r²SCAN on HSE06 geometries gives an Al–N defect pair (Al_Zr–N_O) in monoclinic ZrO₂ (space group P2₁/c, No. 14) (charge +1, spin 1/2, on the O site with 3 Zr at a mean 2.09 Å, about C1 symmetry, nucleus: Zr with 7 O at 2.01 to 2.36 Å, 3.28 Å from the atom with the most spin) (remark: this charge is never the stable one; the isotropic part lacks core polarization; in a test radical the isotropic part was over 25% off the all-electron value) a ⁹¹Zr anisotropic hyperfine coupling constant b (A∥ = a + 2b) of -1.94 MHz. r²SCAN on HSE06 geometries gives a Sc–Si defect pair (Sc_Hf–Si_Hf) in ordered Hf₀.₅Zr₀.₅O₂ (space group Pc, No. 7) (polar orthorhombic phase, Hf and Zr in alternate (001) planes, charge 0, spin 1/2, about C1 symmetry, nucleus: Zr with 7 O at 2.04 to 2.34 Å, 3.53 Å from the atom with the most spin) (remark: a lower, rearranged state exists; the isotropic part lacks core polarization; in a test radical the isotropic part was over 25% off the all-electron value) a ⁹¹Zr anisotropic hyperfine coupling constant b (A∥ = a + 2b) of -0.20 MHz.